{"formula": "Ca3Mg2In3", "sg": "Immm", "case": "(010) surface, 9.8 Å film", "xc": "DFT-PBEsol", "density of states within about 0.2 eV of the Fermi level [states/eV per atom]": 0.551}
{"formula": "monoclinic yttrium iron germanide Y3Fe2Ge7", "sg": "P2/m, monoclinic", "case": "neutral iron vacancy defect (v(Fe)), supercell of 24 atoms", "xc": "DFT-r2SCAN", "mean outward shift of the defect site's first shell of neighbours [Å]": -0.212, "largest shift of a host atom [Å]": 0.272}